When MgFe4Al8 in I4/mmm is calculated with r2SCAN meta-GGA, the mean atomic volume is 13.3 Å³/atom.

When CsVS2 in Immm is calculated with r²SCAN+rVV10, the maximum on-site magnetic moment is 1.27 μB, the saturation magnetization is 0.00 T and the energy of the lowest non-ferromagnetic order relative to the ferromagnetic state is -39.4 meV per magnetic atom.

When costibite cobalt sulfoantimonide in Pmn21 is calculated with r²SCAN+rVV10, the net magnetic moment μ is 0.00 μ_B/atom.

When ThPO3F3 in Cc is calculated with r2SCAN meta-GGA, the net magnetic moment μ is 0.00 μ_B/atom.

When Y(OH)F2·H2O in P21/c is calculated with r²SCAN+rVV10, the net magnetic moment μ is 0.00 μ_B/atom.

When RbNb2O4 in Cmc21 is calculated with DFT (PBEsol), the mean atomic volume is 15.1 Å³/atom.

When Rb3V2Br9 in P63/mmc is calculated with r²SCAN+U+rVV10, the mean atomic volume is 30.8 Å³/atom.

We ran r²SCAN+rVV10 on PbN2S2 in P212121 and found that its mean atomic volume is 19.6 Å³/atom.

When La2CuZn5 in Amm2 is calculated with DFT (PBE), the mean atomic volume is 20.0 Å³/atom.

When LaAlN2 in P4/nmm is calculated with r²SCAN+rVV10, the mass density is 6.14 g cm⁻³ and the cohesive energy per atom is 5.95 eV atom⁻¹.

When KLiMg2Bi2 in P-3m1 is calculated with HSE06 hybrid DFT, the theoretical Eg^dir is 1.18 eV.

We ran r2SCAN meta-GGA on elpasolite Rb2NaYF6 and found that its G is 22.8 GPa and its Young modulus is 58 GPa.

When K2PtAt6 in P4/mnc (compare: unasked) is calculated with DFT (PBEsol), the V0 (PBEsol) is 38.67 Å³/atom and the PBEsol formation energy is -0.608 eV atom⁻¹.

When CsNa3Th2F12 in R3 is calculated with r2SCAN meta-GGA, the mean atomic volume is 16.4 Å³/atom.

We ran G₀W₀@r²SCAN on Cs5Na3Br8 in Pmmm and found that its theoretical minimum direct gap minus fundamental gap from G0W0, excluding exciton binding is 0.02 eV.

When YSc2Ge in P4/mmm is calculated with r2SCAN meta-GGA, the E_form is -0.59 eV atom⁻¹.

When Ni3Pd3BAs2 in P-62m is calculated with r2SCAN meta-GGA, the theoretical VBM–CBM gap is 0.00 eV.

When Nd2PdO4 in I4/mmm is calculated with r2SCAN meta-GGA, the mean atomic volume is 14.2 Å³/atom.

When gadolinium oxide hydroxide in P63mc is calculated with r²SCAN+rVV10, the theoretical Eg^dir is 4.39 eV.

We ran r²SCAN+rVV10 on FeAl4(PO4)5 in P-1 and found that its mean atomic volume is 13.8 Å³/atom.

When Th9Fe2As8 in R-3m is calculated with DFT (PBE), the mean atomic volume is 25.8 Å³/atom.

When PdBe2 in Fm-3m is calculated with r2SCAN meta-GGA, the mass density is 5.49 g cm⁻³, the cohesive energy per atom is 3.86 eV atom⁻¹ and the density of states at the Fermi energy is 0.31 per eV per atom.

We ran DFT (PBE) on Ba2LuRuO6 in Fm-3m and found that its mass density is 7.42 g cm⁻³, its energy above the convex hull of competing phases is -57 meV per atom and its cohesive energy per atom is 5.80 eV atom⁻¹.

We ran r²SCAN+U on EuCuP in P63/mmc and found that its energy of the trivalent state relative to the divalent state is 0.65 eV per ion and its (V_divalent − V_trivalent)/V_divalent is 9.2 %.

We ran r2SCAN meta-GGA on Gd8O5N4H2 in R-3m and found that its net magnetic moment μ is 0.00 μ_B/atom.

We ran DFT (PBE) on dimolybdenum boride in I4/m (non-spin-polarized) and found that its E_form is -0.33 eV atom⁻¹. In the lab, Mo2B (I4/mcm) shows a formation enthalpy of -25.5 kcal/mol (298 K).

We ran r2SCAN meta-GGA on Ca2C3 in C2/m and found that its mean atomic volume is 14.5 Å³/atom.

We ran r2SCAN meta-GGA on CoTl8O in C2/m and found that its theoretical VBM–CBM gap is 0.00 eV.

We ran r²SCAN+U on TbMnWO6 in Pna21 and found that its E_form is -2.74 eV atom⁻¹.

When Hf2MnIr in Cmcm is calculated with r2SCAN meta-GGA, the theoretical VBM–CBM gap is 0.00 eV.

We ran r²SCAN+rVV10 on ZnPdCl6 in R3 and found that its E_form is -0.93 eV atom⁻¹.

We ran r²SCAN+U on Ba8Co8O23 in P63/mmc and found that its mean atomic volume is 13.6 Å³/atom.